First-principles data

r2SCAN with HSE06's shift gives titanium tantalum oxide glass (Ta/(Ti+Ta) = 0.49) (remark: a learned potential made the glass) a theoretical Tauc gap energy E_T of 4.21 eV and a RI at 633 nm of 2.258.
r2SCAN with HSE06's shift predicts that SiBaON glass (26.9 at.% Si, 14.5 at.% Ba, 39.3 at.% O and 19.3 at.% N) (remark: a learned potential made the glass) has a theoretical Tauc gap energy E_T of 4.66 eV and a RI at 633 nm of 1.768.
r2SCAN with HSE06's shift predicts that tantalum zirconium oxide glass (Zr/(Ta+Zr) = 0.42) (remark: a learned potential made the glass) has a theoretical Tauc gap energy E_T of 4.73 eV and a RI at 633 nm of 2.155.
r2SCAN with HSE06's shift predicts that aluminum calcium phosphorus oxide glass (Ca/(Al+Ca+P) = 0.25, P/(Al+Ca+P) = 0.23) (remark: a learned potential made the glass) has a theoretical Tauc gap energy E_T of 6.35 eV and a RI at 633 nm of 1.615.
r2SCAN with HSE06's shift predicts that amorphous Ga71Sn29 oxide (remark: a learned potential made the glass) has a theoretical Tauc gap energy E_T of 2.65 eV and a RI at 633 nm of 1.955.
r2SCAN with HSE06's shift gives hafnium silicon lanthanum oxide glass (Si/(Hf+Si+La) = 0.41, La/(Hf+Si+La) = 0.09) (remark: a learned potential made the glass) a theoretical Tauc gap energy E_T of 5.93 eV and a RI at 633 nm of 1.837.
r2SCAN with HSE06's shift predicts that amorphous Al77Si18Zr5 oxynitride with 46% N (remark: a learned potential made the glass) has a theoretical Tauc gap energy E_T of 4.18 eV and a RI at 633 nm of 1.913.
r2SCAN with HSE06's shift predicts that hafnium titanium zirconium oxide glass (Hf0.51Ti0.35Zr0.14O2) (remark: a learned potential made the glass) has a theoretical Tauc gap energy E_T of 4.26 eV and a RI at 633 nm of 2.232.
r2SCAN with HSE06's shift gives amorphous Al78Y22 oxide (remark: a learned potential made the glass) a theoretical Tauc gap energy E_T of 5.67 eV and a RI at 633 nm of 1.729.
r2SCAN with HSE06's shift gives Ge–Te–Se glass (33 at.% Ge, 45 at.% Te and 22 at.% Se) (remark: a learned potential made the glass; this method failed a lab check: Tauc gap, between like materials) a theoretical Tauc gap energy E_T of 0.630 eV.
r2SCAN with HSE06's shift predicts that SiBON glass (30.6 at.% Si, 10.7 at.% B, 21.7 at.% O and 37 at.% N) (remark: a learned potential made the glass) has a theoretical Tauc gap energy E_T of 4.76 eV and a RI at 633 nm of 1.825.
r2SCAN with HSE06's shift predicts that amorphous Al67Sc33 oxynitride with 43% N (remark: a learned potential made the glass) has a theoretical Tauc gap energy E_T of 4.13 eV and a RI at 633 nm of 2.056.